Within r2SCAN, trigonal Hf6BGe2 in P31m, #157 is found to have a mean density of states in a window of roughly ±0.4 eV centred on EF of 0.576 states/eV per atom.